Computed values

| compound | symmetry | system | experiment | method | remark | result |
|---|---|---|---|---|---|---|
| RhTaO4 | I41md | (110) surface, 4.7 Å film | - | HSE06@PBE | - | ionization potential 8.28 eV |
| Ti8CN7 | Cmmm | - | - | TPSS | - | density of states within about 0.4 eV of the Fermi level 0.392 states/eV per atom |
| WNi | P4/mmm, no. 123 | (110) surface, film 5.6 angstroms in thickness | - | r2SCAN | - | density of states within about 0.2 eV of the Fermi level 1.019 states/eV per atom |
| Ti3N2 | R-3c, no. 167 | (0001) surface, film 9.5 angstroms in thickness | - | BLYP | - | density of states within about 0.2 eV of the Fermi level 0.838 states/eV per atom |
| Hf2TiN3 | I4/mmm | - | - | PBE | - | formation energy -1.74 eV/atom |
| Si2CGe | Pmn21 | (100) surface, 10.1 Å film | - | r2SCAN | - | electron affinity 4.69 eV |
| In2Hf2O7 | C2/m | - | - | PBE | - | volume 15.5 Å³/atom |
| 2H-gallium(III) phosphide | - | (10-10) surface, film 10.0 angstroms in thickness | GaP (F-43m): electron affinity 4 eV (300 K) | HSE06@PBE | - | electron affinity 3.52 eV |
| Zr3AlN | Cmcm, no. 63 | neutral missing zirconium atom (15-fold site), supercell of 30 atoms | - | r2SCAN | - | density of states within about 0.4 eV of the Fermi level 0.569 states/eV per atom |
| omega-tungsten diboride | - | carbon substituting for boron (site 2 of 3), 3.12% C-doped | - | PBEsol | - | density of states within about 0.4 eV of the Fermi level 0.294 states/eV per atom |
| V5B2Si | I4/mcm, no. 140 | carbon substituting for boron, 12.5% C-doped | - | PW91 | - | density of states within about 0.4 eV of the Fermi level 0.433 states/eV per atom |
| Cd4S3Te | Pmm2, no. 25 | - | - | PBEsol | - | volume 26.7 Å³/atom |
| BAlNP | R3m, no. 160 | carbon substituting for nitrogen, substituted fraction x = 1/7 | - | PBEsol | - | lattice constant a 3.157 Å; lattice constant c 16.04 Å; mean distance from the doped site to its nearest neighbour 1.586 Å; change in volume per atom 0.842 % |
| CdZn3S3Se | Cm, no. 8 | phosphorus substituting for sulfur (site 2 of 6), 8.33% P-doped | - | r2SCAN | doubtful | net spin moment of the cell 0.125 μB; largest spin moment on one atom 0.035 μB |
| Cd5Hg2ZnSe8 | Cm, no. 8 | - | - | PBEsol | - | lattice constant a 15.81 Å; lattice constant b 4.264 Å; lattice constant c 14.79 Å; β of the conventional cell 117.9 ° |
| Ni4GeSi | Pmn21 | Al substituting for Si, 1 in 4 | - | PET-OMAD-S (machine-learned potential) | - | substitution energy 0.14 eV |
| KF (potassium fluoride) | - | thin film exposing the (110) face, about 11 Å thick, with sodium in place of the outermost potassium | - | PBE | - | electron affinity 1.28 eV |
| antifluorite potassium chloroplatinate | Fm-3m, no. 225 | (110) surface, film 13.7 angstroms in thickness | - | BLYP | doubtful: it includes the strain energy of another functional's geometry | surface energy 0.11 J/m2 |
| SiAl2 | I4/mmm, no. 139 | zinc substituting for aluminum, substituted fraction x = 1/18 | - | LDA | - | density of states within about 0.4 eV of the Fermi level 0.414 states/eV per atom |
| scheelite-type KO4I | - | sulfur substituting for iodine, substituted fraction x = 1/4 | - | optB88-vdW | - | net spin moment of the cell 1 μB; largest spin moment on one atom 0.241 μB |
| Ni2AuIn2 | P3m1, no. 156 | (11-20) surface, film 8.6 angstroms in thickness | - | PBEsol | - | density of states within about 0.2 eV of the Fermi level 0.537 states/eV per atom |
| Cu2InGaO4 | P-3m1, no. 164 | - | - | HSE06 | - | calculated widest gap near the Fermi level 1.986 eV; calculated gap between filled and empty levels 1.986 eV |
| Ga2AlAs2Sb | P3m1, no. 156 | - | - | r2SCAN | - | calculated widest gap near the Fermi level 0.268 eV; calculated gap between filled and empty levels 0.268 eV |
| orthorhombic calcium tin oxide | - | (001) surface, film 11.2 angstroms in thickness | - | PBE | - | electron affinity 4.64 eV |